| Crystal | System | Method | Remark | Result |
|---|---|---|---|---|
| the gas-phase protolysis RhF6 + HCl → RhClF5 + HF | - | PBE0-D3(BJ)//ωB97X-D3(BJ) | the same calculation in ωB97M-V missed its lab check on activation energies; DFT didn't confirm the whole path | transition-state enthalpy at 298 K (relative to the separated reactants, quartet path, step 2 of 2) -2.4 kJ/mol |
| reaction Al(CH3CH(CH2)CH3)2(Me-amd)* → Al(CH3CH(CH2)CH3)(Me-amd)* + CH3CH(CH2)CH3* on Al-terminated NiAl(100) | Me-amd: N,N'-dimethylacetamidinate | RPBE//rev-vdW-DF2 | the saddle is mainly another motion than the bond's breaking | activation barrier from the adsorbed reactant 0.17 eV; energy of the transition state relative to the gas-phase reactant -0.53 eV |
| amorphous InGaZnO4 with 6.9 OH per nm² | reaction O-SnBr3* + H2O → O-SnBr2(OH)* + HBr (co-reactant's ligand exchange; following O-H* + SnBr4 → O-SnBr3* + HBr; the grafted Sn is bonded to three O of the surface), 1.16 nm² cell | rev-vdW-DF2//r2SCAN+rVV10 | not checked against measurements; one patch of a glass that a learned potential made; other bonds change too | reaction energy (from the separated reactants to the separated products) 0.80 eV; reaction energy (from the separated reactants to the adsorbed products, before desorption) 0.44 eV; desorption energy of the gaseous product 0.36 eV |
| initially clean Mo(100) with 5.1 F atoms added per nm² | recoil ejection of F from the surface, F recoil perpendicular to and away from the surface, outermost site, 2 F–Mo surface bonds, cell area 0.79 nm², 0 K | PBEsol on r2SCAN geometries | the same calculation in r2SCAN missed its lab check on differences between elements' cohesive energies | frozen-atom removal energy (to take neutral F far away with every atom frozen) 5.94 eV |